Calculated properties

[r²SCAN+rVV10] Bi1 Br1 (C2/m): hole effective mass in the heaviest direction = 1.00 m_e, splitting between the top two valence bands at the VBM = 0.25 eV, minimum interband spacing to the next-higher band over near-edge electron states = 0.24 eV, smallest energy separation to the next band among states near the valence band maximum = 0.16 eV
[r2SCAN] Al1 Te1 (P6_3/mmc): hole effective mass in the heaviest direction = 1.26 m_e, splitting between the top two valence bands at the VBM = 1.11 eV, minimum interband spacing to the next-higher band over near-edge electron states = 0.26 eV, smallest energy separation to the next band among states near the valence band maximum = 0.94 eV, r2SCAN-calculated average conduction-band effective mass parallel to the layers = 0.42 m_e
[r²SCAN+rVV10] ZnBe2I4Br2 (P-4n2): hole effective mass in the heaviest direction = 14.21 m_e, splitting between the top two valence bands at the VBM = 0.00 eV, minimum interband spacing to the next-higher band over near-edge electron states = 0.28 eV, smallest energy separation to the next band among states near the valence band maximum = 0.00 eV, energy of the lowest opposite-spin conduction state above the conduction band minimum = 0.00 eV, magnitude of the exchange splitting of the valence band edge = 0.00 eV
[r2SCAN] Hg6Si2O7 (C2/m) (remark: or more): hole effective mass in the heaviest direction = 50 m_e
[r2SCAN] tetragonal SrZrO3 (I4/mcm): hole effective mass in the heaviest direction = 3.46 m_e, splitting between the top two valence bands at the VBM = 0.28 eV, minimum interband spacing to the next-higher band over near-edge electron states = 0.00 eV, smallest energy separation to the next band among states near the valence band maximum = 0.00 eV
[r²SCAN+rVV10] Mg2AsI (P-3m1): hole effective mass in the heaviest direction = 1.592 m_e, splitting between the top two valence bands at the VBM = 0.00 eV, limited density-of-states mass m_de for electrons = 0.96 m_e
[r2SCAN] As1 Cr1 O4 (Cmmm): hole effective mass in the heaviest direction = 3.22 m_e, splitting between the top two valence bands at the VBM = 0.71 eV, minimum interband spacing to the next-higher band over near-edge electron states = 1.33 eV, smallest energy separation to the next band among states near the valence band maximum = 0.53 eV
[r²SCAN+rVV10] Br6 In1 Rb2 Tl1 (Fm-3m): hole effective mass in the heaviest direction = 0.58 m_e, splitting between the top two valence bands at the VBM = 1.08 eV, minimum interband spacing to the next-higher band over near-edge electron states = 2.81 eV, smallest energy separation to the next band among states near the valence band maximum = 0.98 eV, energy of the lowest opposite-spin conduction state above the conduction band minimum = 0.00 eV, magnitude of the exchange splitting of the valence band edge = 0.00 eV
[r²SCAN+rVV10] BaMgSi (Pnma): hole effective mass in the heaviest direction = 0.45 m_e, splitting between the top two valence bands at the VBM = 0.16 eV, minimum interband spacing to the next-higher band over near-edge electron states = 0.28 eV, smallest energy separation to the next band among states near the valence band maximum = 0.00 eV, averaged effective mass of the heavier carrier type (electron or hole) = 0.58 m_e, contrast between electron and hole directions = 1.9
[r2SCAN] Ba2 Bi1 O6 Sb1 (R-3): hole effective mass in the heaviest direction = 0.82 m_e, splitting between the top two valence bands at the VBM = 1.17 eV, minimum interband spacing to the next-higher band over near-edge electron states = 2.29 eV, smallest energy separation to the next band among states near the valence band maximum = 1.08 eV
[r²SCAN+rVV10] BaAg2Se2 (P63/mmc): hole effective mass in the heaviest direction = 1.81 m_e, splitting between the top two valence bands at the VBM = 0.54 eV, minimum interband spacing to the next-higher band over near-edge electron states = 0.78 eV, smallest energy separation to the next band among states near the valence band maximum = 0.44 eV, energy of the lowest opposite-spin conduction state above the conduction band minimum = 0.00 eV, magnitude of the exchange splitting of the valence band edge = 0.00 eV
[r2SCAN] Cu2S (P43212): hole effective mass in the heaviest direction = 1.94 m_e, splitting between the top two valence bands at the VBM = 0.30 eV, minimum interband spacing to the next-higher band over near-edge electron states = 0.21 eV, smallest energy separation to the next band among states near the valence band maximum = 0.00 eV, p-type Fermi surface complexity factor N_v*K* = 3.1 [experimental value: Cu2S (α, orthorhombic): hole mass 1.8 m_e]
[r2SCAN] InGaO3 II: hole effective mass in the heaviest direction = 4.09 m_e, splitting between the top two valence bands at the VBM = 0.30 eV, minimum direct CB1–CB2 splitting near the CBM = 1.92 eV, smallest energy separation to the next band among states near the valence band maximum = 0.02 eV
[r2SCAN] La2 O4 Zn1 (I4/mmm) (remark: or more): hole effective mass in the heaviest direction = 50 m_e
[r2SCAN] alpha-quartz SiO2 (P3_221): hole effective mass in the heaviest direction = 9.63 m_e, splitting between the top two valence bands at the VBM = 0.44 eV, minimum interband spacing to the next-higher band over near-edge electron states = 3.34 eV, smallest energy separation to the next band among states near the valence band maximum = 0.05 eV, energy of the lowest opposite-spin conduction state above the conduction band minimum = 0.00 eV, magnitude of the exchange splitting of the valence band edge = 0.00 eV
[r2SCAN] Bi12ThO20 (I23): hole effective mass in the heaviest direction = 1.62 m_e, splitting between the top two valence bands at the VBM = 0.00 eV, minimum interband spacing to the next-higher band over near-edge electron states = 0.00 eV, smallest energy separation to the next band among states near the valence band maximum = 0.00 eV, energy of the lowest opposite-spin conduction state above the conduction band minimum = 0.00 eV, magnitude of the exchange splitting of the valence band edge = 0.00 eV
[r²SCAN+rVV10] In2Te5(I) (Cc): hole effective mass in the heaviest direction = 2.75 m_e, splitting between the top two valence bands at the VBM = 0.42 eV, minimum interband spacing to the next-higher band over near-edge electron states = 0.00 eV, smallest energy separation to the next band among states near the valence band maximum = 0.00 eV, avg. intralayer hole eff. mass = 0.52 m_e
[r2SCAN] LiMgN (F-43m): hole effective mass in the heaviest direction = 1.50 m_e, splitting between the top two valence bands at the VBM = 0.00 eV, minimum direct CB1–CB2 splitting near the CBM = 5.00 eV, smallest energy separation to the next band among states near the valence band maximum = 0.00 eV
[r²SCAN+rVV10] defect chalcopyrite CdAl2Te4: hole effective mass in the heaviest direction = 0.85 m_e, splitting between the top two valence bands at the VBM = 0.00 eV, minimum interband spacing to the next-higher band over near-edge electron states = 0.27 eV, smallest energy separation to the next band among states near the valence band maximum = 0.00 eV, energy of the lowest opposite-spin conduction state above the conduction band minimum = 0.00 eV, magnitude of the exchange splitting of the valence band edge = 0.00 eV
[r2SCAN] beta-SnS (Cmcm): hole effective mass in the heaviest direction = 0.53 m_e, splitting between the top two valence bands at the VBM = 1.71 eV, minimum interband spacing to the next-higher band over near-edge electron states = 2.67 eV, smallest energy separation to the next band among states near the valence band maximum = 1.41 eV, minimum in-plane hole effective mass (r2SCAN) = 0.05 m_e, in-plane m*_h,max/m*_h,min (r2SCAN) = 3.0 [experimental value: SnS (orthorhombic, Pnma): hole mass 0.95 m_e (density-of-states)]
[r2SCAN] Au1 O2 Tl1 (Cmcm): hole effective mass in the heaviest direction = 3.09 m_e, splitting between the top two valence bands at the VBM = 0.63 eV, minimum interband spacing to the next-higher band over near-edge electron states = 1.42 eV, smallest energy separation to the next band among states near the valence band maximum = 0.41 eV, energy of the lowest opposite-spin conduction state above the conduction band minimum = 0.00 eV, magnitude of the exchange splitting of the valence band edge = 0.00 eV
[r2SCAN] ordered BaSn0.5Ge0.5O3 (Fm-3m): hole effective mass in the heaviest direction = 1.88 m_e, splitting between the top two valence bands at the VBM = 0.00 eV, minimum interband spacing to the next-higher band over near-edge electron states = 4.86 eV, smallest energy separation to the next band among states near the valence band maximum = 0.00 eV, energy of the lowest opposite-spin conduction state above the conduction band minimum = 0.00 eV, magnitude of the exchange splitting of the valence band edge = 0.00 eV
[r2SCAN] Cu3 K2 Na1 P2 (R-3m): hole effective mass in the heaviest direction = 17.33 m_e, m*_DOS,h = 4.45 m_e, splitting between the top two valence bands at the VBM = 0.00 eV, smallest energy separation to the next band among states near the valence band maximum = 0.00 eV
[r2SCAN] AgHg2SbBr2 (I-42d): hole effective mass in the heaviest direction = 1.49 m_e, splitting between the top two valence bands at the VBM = 0.35 eV, minimum interband spacing to the next-higher band over near-edge electron states = 2.10 eV, smallest energy separation to the next band among states near the valence band maximum = 0.27 eV, energy of the lowest opposite-spin conduction state above the conduction band minimum = 0.00 eV, magnitude of the exchange splitting of the valence band edge = 0.00 eV